Compound & Symmetry & Functional & Formation energy [eV/atom] \\
\hline
TiMoRu3Co3 & P-4m2 & r2SCAN+rVV10 & -0.03 \\